At the r2SCAN level, Ca2YMg6 (P6/mmm, no. 191) shows an avg. Bader vol. (Ca) of 17.6 Å3, an avg. Bader vol. (Y) of 23.8 Å3 and an avg. Bader vol. (Mg) of 29.7 Å3.